Computed values

At the LC-ωPBE + transition-state theory with a kT/h prefactor level, a silicon dangling bond back-bonded to three silicon atoms near the interface of SiO₂ with Si(001) (model #3) (0.8 Å into the Si from interface 2, total charge 0, reaction: Si• + HF → Si-F + H) (remark: one path at one site in one model; the released atom ends up bonded, not free; the products have a lower arrangement; not checked against measurements) shows a log10 of the zero-point-corrected reverse rate per second (at 125 °C) of -5.4 and a log10 of the zero-point-corrected reverse rate per second (at 400 °C) of 2.3.